{"formula": "MgCd2ZnSe4", "sg": "P1", "xc": "DFT-PBEsol", "atomic volume [A^3/atom]": 26.2}
{"formula": "NbB3", "sg": "R-3m", "xc": "PET-OMat-S (machine-learned potential)", "minimum optical phonon frequency ω_min at the Γ point (imaginary modes negative) [cm^-1]": 136.7}
{"formula": "Rb2ScSbTe4", "sg": "P2/m", "xc": "DFT-PBEsol", "bulk modulus [GPa]": 31}
{"formula": "Hf2VS2Se4", "sg": "P-3m1", "case": "+0.8% uniaxial strain parallel to [0001]", "xc": "v2-sregTM", "calculated electronic band gap [eV]": 0.00}